ordered Sn₂.₅Ge₀.₅C₂ (#156) by LDA (remark: doubtful: it includes the strain energy of another functional's geometry) -> formation enthalpy 0.8 eV per atom